AlTa3 (Cmcm) / LDA / calculated E_gap 0.0 eV; vs lab value: AlTa3 (phase not stated): band gap = 0 eV (metallic, no gap)
Cr3Ru (Immm) / HSE06 / lowest q = 0 optical phonon frequency ν_opt (minus sign if imaginary) 138.4 cm⁻¹
MoNi2Ru (P4/mmm) / MACE-MPA-0 (machine-learned potential) / atomic volume 13 Å³/atom
TaIr (P4/mmm) / PET-OMAD-S (machine-learned potential) / Voigt–Reuss–Hill shear modulus 107.2 GPa / aggregate Young's modulus Y (VRH) 285.2 GPa / stiffness matrix element C11 447.6 GPa / stiffness matrix element C12 161.1 GPa / stiffness matrix element C13 204.8 GPa / stiffness matrix element C33 479.1 GPa
SiGe (P3m1), +3% biaxial strain in the (0001) plane / Tersoff (force field) / lowest q = 0 optical phonon frequency ν_opt (minus sign if imaginary) 67.77 cm⁻¹
AuPt5 (P4/mmm) / SG4 / average DOS within approximately ±0.2 eV of the Fermi level 1.484 states/eV per atom
HfRu2As2 (I4/mmm) / PBEsol / lowest q = 0 optical phonon frequency ν_opt (minus sign if imaginary) 47.95 cm⁻¹
K3H2Br (P-3m1) / PBEsol+D3(BJ)-ATM / static dielectric constant ε_0 7